DFT results

ωB97M-V/SMD//B3LYP-D4 run on the third transition state in the aqueous cleavage of the Si-C bond of Si(OH)2F-CH2SiH3 (a cluster model of SiC or SiCO) by two HF, 3 further explicit waters, etchant at 1 mol/L, its parts already together, associative path; at this point: Si-C breaks and H transfer finished: Wiberg bond order between the central Si and the leaving C = 0.37, IAO atomic charge at the Si centre = 1.94 e, IAO atomic charge on the departing C atom = -1.12 e
ωB97M-V/SMD//B3LYP-D4 run on second transition state in the aqueous cleavage of the Si-C bond of Si(OSiH3)(OH)2-CH3 (a cluster model of a low-k organosilicate) by F⁻ with NH4⁺, 3 further explicit waters, etchant at 1 mol/L, its parts already together, associative path; at this point: Si-C breaks and H transfer finished: Wiberg bond order between the central Si and the leaving C = 0.24, IAO atomic charge at the Si centre = 1.91 e, IAO atomic charge on the departing C atom = -0.99 e